First-principles data

When W on In's site with added H (charge +4; at the interface; nearest its centre are O at 0.9 Å, H at 1.5 Å and W at 1.5 Å) in a stack of Al2O3 (amorphous) on In2O3(001) (bixbyite) is calculated with PBEsol on HSE06 geometries (remark: atoms' shifts narrowly missed their lab check; one small model of the interface; includes a wider rearrangement of the stack), the defect-induced O 1s BE shift in the initial-state approximation (one atom, 0.9 Å from the defect center) is 2.67 eV, the defect-induced O 1s BE shift in the initial-state approximation (one atom, 2.3 Å from the defect center) is 2.49 eV, the initial-state O 1s core-level shift (CLS) in binding energy due to the defect for a single atom at 2.4 Å from its centre (lower in value of 2 inequivalent sites there) is 1.64 eV, the defect-induced chemical shift of the oxygen 1s binding energy (initial state, one atom, higher-valued of 2 environments at 2.4 Å from the defect centre) is 1.78 eV, the defect-induced Al 2p BE shift in the initial-state approximation (one atom, 2.6 Å from the defect center) is 1.22 eV and the defect-induced O 1s BE shift in the initial-state approximation (one atom, 2.6 Å from the defect center) is 0.23 eV.